compound  system  theory  remark  transition level above valence band of amorphous Si3N4 (+1/0) [eV]  transition level above valence band of amorphous Si3N4 (0/-1) [eV]
near-interface B_Si in the SiO<sub>2</sub>/Si<sub>3</sub>N<sub>4</sub> system  0.8 Å deep in the a-SiO<sub>2</sub> layer measured from interface 2, bonded to 1 N and 3 O  TASK  one site in one model; one charge is only metastable; the same calculation in HSE06 missed its lab check  -1.37  -0.15